DFT results

Na and In co-doped wurtzite ZnO (16.7% and 16.7% of cation sites, respectively), stress-free, one quasi-random Zn32Na8In8O48 cell | r²SCAN+rVV10 (remark: the gap is narrow, which makes responses unsure) | effective polar-mode frequency perpendicular to the c-axis 342 cm-1 | effective polar phonon frequency parallel to c 326 cm-1